Simulation summary

Crystal, Symmetry, Case, Theory, Remark, Result
In5GaP4As2, P1, -, B3LYP, -, calculated widest gap near the Fermi level 1.461 eV; calculated gap between filled and empty levels 1.461 eV
Sc2InN3, C2/m, "(100) surface, 13.6 Å film", LDA, doubtful: it includes the strain energy of another functional's geometry, surface energy 1.23 J/m²
gallium(II) selenide (GaSe), P63/mmc, "(11-20) facet, thickness t = 9.6 Å", GGA-PBEsol, doubtful: it includes the strain energy of another functional's geometry, surface energy 0.49 J/m²
Mn2Sb, P4/nmm, "(100) surface, 3.9 Å film", GGA-PBEsol, not the ground state, work function 4.21 eV
Sn2Pt2S4Te3Se, -, two-dimensional crystal, PET-OMat-S (machine-learned potential), -, energy of formation -0.27 eV per atom
(11-20) GaAlSb2 surface, P3m1, thickness t = 8.7 Å, GGA-PBE, -, electron affinity 3.92 eV
(010) CoFe surface, Cmmm, thickness t = 8.1 Å, GGA-PBE, -, net moment 2.25 μB per atom
MoSiC2, P63mc, -, PET-OMAD-S (machine-learned potential), -, elastic constant C44 49.45 GPa; Poisson's ratio (Hill average) 0.340; longitudinal speed of sound in a polycrystal 7.625 km/s; transverse speed of sound in a polycrystal 3.754 km/s; elastic Debye temperature 556.9 K